Simulation summary

Task: estimate the TASK result for an O vacancy near the interface of the (001) face of monoclinic HfO2 on amorphous SiO2 (2-coordinated site (all Si) in amorphous SiO2, 4.6 Å away from interface 2) (remark: one site in one model; a metastable level in HSE06; the same calculation in HSE06 missed its lab check).
Answer: Et − EV (+1/0, m-HfO2) 0.76 eV